compound & symmetry & case & theory & frequency below which heat is carried (50%) [cm-1] & frequency below which heat is carried (90%) [cm-1] \\
\hline
monoclinic Co2(TeO3)Cl2 & P21/m & temperature: 300 K & r²SCAN+U+rVV10 & 42 & 158 \\
La2O2Se & P63/mmc & at 300 K & r²SCAN & 70 & 121 \\
monoclinic KSmP2S6 & P21 & temperature: 600 K & r²SCAN & 30 & 58 \\
B-vanadia & C2/c & temperature: 600 K & r²SCAN & 105 & 421 \\
BaMgSn & Pnma & at 600 K & r²SCAN & 41 & 77 \\
Pr3UO6Cl3 & P63/m & at 300 K & r²SCAN & 46 & 349 \\
antifluorite dimagnesium germanide & Fm-3m & temperature: 300 K & r²SCAN & 102 & 219 \\
L12 Cu3Ag & - & temperature: 300 K & r²SCAN & 75 & 153 \\
Gd2Ge2O7 & P41212 & at 600 K & r²SCAN & 53 & 115 \\
RuO(PO4) & C2/c & at 600 K & r²SCAN & 81 & 530 \\
monoclinic ZrCl3 (zirconium(III) chloride) & C2/m & temperature: 300 K & r²SCAN+rVV10 & 40 & 98 \\
monoclinic SrCaGaGeN & P21/m & temperature: 600 K & r²SCAN & 54 & 110 \\
rhombohedral Ba3In(BO3)3 & R-3 & temperature: 300 K & r²SCAN & 47 & 99 \\
Ba3LaS4 & P2/c & at 300 K & r²SCAN+rVV10 & 50 & 71 \\
tetragonal MgGa2Se4 (magnesium gallium selenide) & I-4 & temperature: 600 K & r²SCAN+rVV10 & 39 & 89 \\
orthorhombic palladium diselenide & - & temperature: 600 K & r²SCAN+rVV10 & 48 & 160 \\